First-principles data

AK13 gives MgZn3S2Se2 in Cmm2 a mean electronic dielectric constant ε∞ of 4.698 and an orientationally averaged refractive index in the long-wavelength limit of 2.167. GAM gives Ga3P2Sb in Imm2 (remark: doubtful) a mean electronic dielectric constant ε∞ of 11.14 and an orientationally averaged refractive index in the long-wavelength limit of 3.337.